Q: What does HSE06 ΔSCF on r2SCAN+rVV10 geometries give for an O atom (in C5H15N2O3Sn; bonded to C and O) of the adsorbed product of the step O-SnMe(NMe2)2* + O3 → O-Sn(NMe2)2(OOOMe)* (earlier: SnMe(NMe2)3 binds at O-H and loses NMe2 as HNMe2) on (101) surface of α-cristobalite SiO<sub>2</sub> with a single-silanol density of 4.9 nm⁻² (surface concentration Γ = 0.61 nm⁻²) (remark: not checked against measurements; the product may have lower forms)?
A: The O 1s binding energy shift relative to O bonded to O in gas-phase O<sub>3</sub> is -1.97 eV.

Q: What does r2SCAN ΔSCF give for an O atom (neighbours Zn at 1.84 Å (which has 3 O), Zn at 1.96 Å (5 O), In at 2.13 Å (5 O)) in amorphous InGaZnO_x (In/Ga/Zn molar ratio 1/1/4) (pristine, quenched model 5) (remark: not checked against measurements; a learned potential made the glass)?
A: The O 1s chemical shift in binding energy, referenced to the average of all O sites in the defect-free film is -0.22 eV.

Q: What does r2SCAN ΔSCF give for an O atom (neighbours Ga at 1.82 Å (which has 4 O), Ga at 1.98 Å (5 O), In at 2.22 Å (5 O)) in amorphous InGaZnO_x (In/Ga/Zn molar ratio 1/4/1) (pristine, quenched model 7) (remark: not checked against measurements; a learned potential made the glass)?
A: The O 1s chemical shift in binding energy, referenced to the average of all O sites in the defect-free film is -0.27 eV.

Task: estimate the r2SCAN ΔSCF on HSE06 geometries result for an O atom (bonded to 2 Ge at 1.74 to 1.77 Å with an angle of 128°; 3.2 Å from the defect's centre; 0.6 Å into the amorphous GeO2 from the interface) at a Ge dangling bond (backed by three Ge) with added F (charge 0; 0.7 Å into the Ge from the interface) in a stack of nitrided GeO<sub>2</sub>/Ge(001) (remark: atoms' shifts narrowly missed their lab check; one small model of the interface).
Answer: O 1s core-level shift (CLS) referenced to the same atom in the defect-free cell -0.14 eV

Task: estimate the RPBE ΔSCF on r2SCAN+rVV10 geometries result for an O atom (bonded to 3 Al of the surface) of reacted CO2 (split into O (on Al) and CO (on Al)) on bare (111)-oriented aluminum surface (surface concentration Γ = 0.91 nm⁻²) (remark: not checked against measurements; other products may be lower).
Answer: O 1s BE shift (after adding the work function of the surface without adsorbates, reference: O attached to C in CO<sub>2</sub> vapor) -6.47 eV

Q: What does HSE06 ΔSCF give for an O atom (bonded to 2 Si at 1.60 Å with an angle of 156°; 2.9 Å from the defect's centre; 4.6 Å into the amorphous SiO2 from the other interface) at an O dangling bond (backed by one Si) with F in place of the O (charge 0; 5.4 Å into the amorphous SiO2 from the interface) in a stack of (001)Si/SiO<sub>2</sub> structure (model no. 3) (remark: atoms' shifts narrowly missed their lab check; one small model of the interface)?
A: The O 1s core-level shift (CLS) referenced to the same atom in the defect-free cell is -0.37 eV.

Q: What does LAK ΔSCF on r2SCAN geometries give for an O atom (neighbours Ga at 1.91 Å (which has 5 O), Ga at 1.92 Å (4 O), Ga at 1.96 Å (4 O); 2.16 Å from the defect) at an O vacancy (charge +2; the missing O was bonded to 3 Ga; nearest metals Ga at 1.9 Å, Ga at 2.4 Å, Ga at 2.7 Å, Ga at 3.0 Å and Ga at 3.2 Å) in amorphous Ga<sub>2</sub>O<sub>3</sub> (remark: not checked against measurements; a learned potential made the glass; without the cell's charged background, about 0.2 eV higher per unit of positive charge)?
A: The O 1s chemical shift in binding energy, referenced to the average of all O sites in the defect-free film is 0.71 eV.

Q: What does r2SCAN ΔSCF give for an O atom (neighbours Ga at 1.92 Å (which has 4 O), Zn at 1.97 Å (4 O), Zn at 2.05 Å (4 O), Zn at 2.13 Å (3 O); 2.51 Å from the defect) at an O vacancy holding one H (charge -1; as H on metal; the missing O was bonded to 1 Ga and 3 Zn; nearest metals Ga at 1.6 Å, Zn at 1.8 Å, Zn at 2.1 Å, Zn at 2.7 Å and Ga at 3.2 Å) in amorphous gallium-zinc oxide (1:5 Ga:Zn) (remark: not checked against measurements; a learned potential made the glass; metals trap two of the electrons, and in HSE06 such forms are almost never as stable as charge +1; without the cell's charged background, about 0.2 eV higher per unit of positive charge)?
A: The O 1s chemical shift in binding energy, referenced to the average of all O sites in the defect-free film is 0.24 eV.

Q: What does PBEsol ΔSCF on r2SCAN geometries give for Hg on Ti's site in rutile TiO2 (space group P42/mnm) (charge -2, atom: O with 2 Ti at 1.86 to 1.87 Å and 1 Hg at 2.14 Å, 2.1 Å from the defect) (remark: such values missed their lab check)?
A: The ΔBE(O 1s) vs. defect-free bulk is 0.16 eV.

Q: What does PBEsol ΔSCF on HSE06 geometries give for an O atom (bonded to 1 H at 0.99 Å, 1 Ga at 1.91 Å and 1 Zn at 1.98 Å; bonded to the added H; 1.5 Å into the amorphous InGaZnO4 from the interface) at Fe on Ga's site with added H (charge +1; spin moment 5 μB; 1.6 Å into the amorphous InGaZnO4 from the interface) in a stack of amorphous Al<sub>2</sub>O<sub>3</sub> on an amorphous InGaZnO<sub>4</sub> substrate (remark: atoms' shifts narrowly missed their lab check; one small model of the interface; the mean of any spin-split line)?
A: The O 1s core-level shift (CLS) referenced to the same atom in the defect-free cell is 2.22 eV.

Q: What does r2SCAN ΔSCF give for Al on Sc's site next to a vacancy of O in cubic Sc2O3 (space group Ia-3) (charge 0, on the Sc site with 6 O at 2.12 Å, atom: O with 1 Al at 1.97 Å and 3 Sc at 2.10 to 2.16 Å, 2.0 Å from the defect) (remark: such values missed their lab check)?
A: The ΔBE(O 1s) vs. defect-free bulk is -0.05 eV, the initial-state O 1s binding-energy shift with respect to the pristine crystal is -0.08 eV and the final-state contribution to the O 1s core-level shift relative to the perfect crystal is 0.03 eV.

Q: What does PBEsol ΔSCF on r2SCAN geometries give for a nearest-neighbor La<sub>Zr</sub>–Vac<sub>O</sub> pair in HfZrO<sub>4</sub> (hafnium zirconate) (space group Pc) (polar orthorhombic phase, Hf and Zr in alternate (001) planes, charge -3, on the O site with 2 Zr at 2.04 to 2.16 Å and 1 Hf at 2.13 Å, atom: O with 2 Hf at 2.09 to 2.21 Å, 1 Zr at 2.16 Å and 1 La at 2.53 Å, 2.5 Å from the defect) (remark: such values missed their lab check)?
A: The oxygen 1s core-electron binding energy minus its value at the same site in the defect-free lattice is -0.72 eV and the O 1s core-level binding energy shift relative to the average over O sites in the perfect crystal is -0.50 eV.